Calculated properties

| compound | space group | system | method | result |
|---|---|---|---|---|
| tetragonal PtRu2U | P4/mmm | - | r²SCAN | compression modulus 258 GPa |
| red lead | P4$_2$/mbc, no. 135 | interstitial magnesium atom (Mg$_{\mathrm{i}}$) | r2SCAN, against HSE06's band edges | deepest defect energy level (above the VBM or below the CBM, whichever is closer) 0.69 eV |
| Ba$_3$LaO$_4$ | R-3m, no. 166 | (01-12) surface | r²SCAN | γ$_{surf}$ 0.6 J/m^2 |
| LaSc$_7$Cr$_8$Te$_8$O$_{48}$ | P-1, no. 2 | - | r2SCAN+U | atomic volume 11 A^3/atom |
| SrCe$_2$Cu$_4$Ge$_4$ | Immm, no. 71 | - | r2SCAN+rVV10 | density ρ 7.29 g/cc; E$_{compound}$ − E$_{competing}$ phases 47 meV atom⁻¹; cohesive energy 4.49 eV per atom; DOS(E$_F$) 0.74 per eV per atom |
| CuHg$_2$InS$_4$ | Pmn2$_1$, no. 31 | - | r²SCAN | total magnetic moment per atom 0.0 μB/atom |
| W$_{15}$FeB$_{16}$ | C2, no. 5 | (20-1) surface | r²SCAN | γ$_{surf}$ 3.2 J/m^2 |
| Sc$_4$TaRu$_5$ | P4/mmm, no. 123 | - | r²SCAN | heat of formation -0.6 eV per atom |